Computed values

According to LAK on r²SCAN geometries, an In atom (bonded to 5 O; 3.89 Å from the defect) at an O vacancy holding one H (charge +1; as H on metal; the missing O was bonded to 1 Ga and 2 Zn; nearest metals Ga at 1.7 Å, Zn at 2.0 Å, Ga at 3.0 Å, Zn at 3.1 Å and Ga at 3.7 Å) in InGaZnO4 in a low-density amorphous state at 5.53 g/cm³ (remark: such values missed their lab check, which had only other elements; a learned potential made the glass) has a ¹¹⁵In quadrupolar coupling constant C_Q of 160 MHz. According to LAK on r²SCAN geometries, an In atom (bonded to 6 O at 2.11 to 2.26 Å) in amorphous In-Ga-Zn-O (In:Ga:Zn = 3:1:2) (quenched sample no. 7, free of defects) (remark: such values missed their lab check, which had only other elements; a learned potential made the glass) has a ¹¹⁵In quadrupolar coupling constant C_Q of 159 MHz. At the HSE06 on r²SCAN geometries level, an In atom (bonded to 6 O at 2.07 to 2.44 Å) in amorphous In-Ga-Zn-O (In:Ga:Zn = 2:2:1) (quenched sample no. 2, free of defects) (remark: such values missed their lab check, which had only other elements; a learned potential made the glass) shows a ¹¹⁵In quadrupolar coupling constant C_Q of 237 MHz. At the DFT (r2SCAN) level, an In atom (bonded to 5 O at 2.07 to 2.51 Å) in amorphous In-Ga-Zn oxide (In:Ga:Zn = 3:1:1) (defect-free, quenched sample 3) (remark: such values missed their lab check, which had only other elements; a learned potential made the glass) shows a ¹¹⁵In quadrupolar coupling constant C_Q of 219 MHz and an asymmetry parameter η of the electric field gradient tensor of 0.41. At the LAK on r²SCAN geometries level, an In atom (bonded to 6 O at 2.16 to 2.30 Å) in amorphous In2O3 (defect-free, quenched sample 1) (remark: such values missed their lab check, which had only other elements; a learned potential made the glass) shows a ¹¹⁵In quadrupolar coupling constant C_Q of -124 MHz. According to LAK on r²SCAN geometries, an In atom (bonded to 5 O; 3.64 Å from the defect) at interstitial H (charge -1; as H on metal; nearest metals In at 1.8 Å, Ga at 2.3 Å, Ga at 2.7 Å, Zn at 2.8 Å and Zn at 3.0 Å) in amorphous In-Ga-Zn-O (In:Ga:Zn = 4:2:3) (remark: such values missed their lab check, which had only other elements; a learned potential made the glass; usually not the lowest form at this charge) has a ¹¹⁵In quadrupolar coupling constant C_Q of 345 MHz. According to r²SCAN with semicore states, an In atom (bonded to 6 O at 2.12 to 2.42 Å) in amorphous In-Ga-Zn oxide (In:Ga:Zn = 10:1:1) (defect-free, quenched sample 4) (remark: such values missed their lab check, which had only other elements; a learned potential made the glass) has a ¹¹⁵In quadrupolar coupling constant C_Q of 193 MHz. At the DFT (r2SCAN) level, an In atom (bonded to 5 O; 3.75 Å from the defect) at an O vacancy (charge +2; the missing O was bonded to 1 In and 2 Ga; nearest metals In at 1.8 Å, Ga at 1.9 Å, Ga at 2.2 Å, Ga at 3.5 Å and Zn at 3.7 Å) in amorphous In-Ga-Zn oxide (In:Ga:Zn = 1:2:1) (remark: such values missed their lab check, which had only other elements; a learned potential made the glass; includes a lasting rearrangement of the glass) shows a ¹¹⁵In quadrupolar coupling constant C_Q of -179 MHz and an asymmetry parameter η of the electric field gradient tensor of 0.59.